r²SCAN predicts that Rh₂Mg₅Y (Immm) has a V_zz(Y) of 11.0 ×10²¹ V/m², an EFG asymmetry parameter η at the Y site of 0.08, a V_zz(Rh) of -2.72 ×10²¹ V/m² and an EFG asymmetry parameter η at the Rh site of 0.40.